DFT results

Within DFT-HSE06, titanium incorporated on the hafnium sublattice neighboring strontium incorporated on the hafnium sublattice in ferroelectric orthorhombic HfO2 (in its lowest form at each charge) (remark: the pair may not be bound; the supercell may bias an open shell's anisotropy; not checked against measurements) is found to have a sensitivity of the defect formation energy to biaxial tensile strain in the (001) plane, charge state -4, electron chemical potential at the VBM of -324 meV/% and a dE_f/dε (uniaxial stress ∥ [100], tensile ε > 0, q = -4, EF = E_VBM) of -20 meV/%.
Within DFT-r2SCAN, zinc incorporated on the aluminum sublattice neighboring zinc incorporated on the aluminum sublattice in alpha-Al2O3 (in its lowest form at each charge) (remark: the supercell may bias an open shell's anisotropy; not checked against measurements) is found to have a slope of the defect formation energy versus biaxial strain in the (001) plane (tensile positive) for charge state 0 of -216 meV/%, a minimum ∂E_form/∂ε over orientations, uniaxial tension along [100] with lateral relaxation, charge state 0 of -84 meV/% and a maximum ∂E_form/∂ε over orientations, uniaxial tension along [100] with lateral relaxation, charge state 0 of -71 meV/%.